Computed values

According to WC, MnSeO4 [Cmcm] (spins alternating (001) planes) (remark: doubtful: it includes the strain energy of another functional's geometry) has an energy referenced to the solution from a ferromagnetic initial guess of -52.46 meV per Mn atom.

According to PBE, MnCdTe2 [R3m] (spins alternating (10-11) planes) (remark: doubtful: it includes the strain energy of another functional's geometry) has an energy referenced to the solution from a ferromagnetic initial guess of -56.25 meV per Mn atom.

According to LAK, cubic antiperovskite ZnMn3C (spins antiparallel between neighbouring (111) planes) (remark: doubtful: it includes the strain energy of another functional's geometry) has an energy referenced to the solution from a ferromagnetic initial guess of 288.0 meV per Mn atom.

According to PBE, AlAgMn2 [P4/mmm] (spin-restricted) (remark: doubtful: it includes the strain energy of another functional's geometry) has an energy referenced to the solution from a ferromagnetic initial guess of 566.5 meV per Mn atom.

At the PBEsol level, SnMnSe3 [R3] (spin-restricted) (remark: doubtful: it includes the strain energy of another functional's geometry) shows an energy referenced to the solution from a ferromagnetic initial guess of 619.7 meV per Mn atom.

At the PBEsol level, MnRbCsCl4 [I4mm] (spin-restricted) (remark: doubtful: it includes the strain energy of another functional's geometry) shows an energy referenced to the solution from a ferromagnetic initial guess of 2406 meV per Mn atom.

At the revPBE level, Mn2PCl [P3m1] (spins antiparallel between neighbouring (0001) planes) (remark: doubtful: it includes the strain energy of another functional's geometry) shows an energy referenced to the solution from a ferromagnetic initial guess of 130.4 meV per Mn atom.

According to PBEsol, hexagonal MnSb (spins antiparallel between neighbouring (10-10) planes) (remark: doubtful: it includes the strain energy of another functional's geometry) has an energy referenced to the solution from a ferromagnetic initial guess of 43.54 meV per Mn atom.

At the PBE+U level, rhodochrosite (MnCO3) [R-3c] (spins alternating (0001) planes) (remark: doubtful: it includes the strain energy of another functional's geometry) shows an energy referenced to the solution from a ferromagnetic initial guess of -6.82 meV per Mn atom.

At the PBEsol level, ScMnSi [P-62m] (no spin) shows an energy referenced to the solution from a ferromagnetic initial guess of 241.0 meV per Mn atom.

At the revPBE level, MgMn6Sn6 [P6/mmm] (no spin) (remark: doubtful: it includes the strain energy of another functional's geometry) shows an energy referenced to the solution from a ferromagnetic initial guess of 532.1 meV per Mn atom.

At the PBE level, antiperovskite GaMn3C (spins antiparallel between neighbouring (111) planes) (remark: doubtful: it includes the strain energy of another functional's geometry) shows an energy referenced to the solution from a ferromagnetic initial guess of -20.72 meV per Mn atom.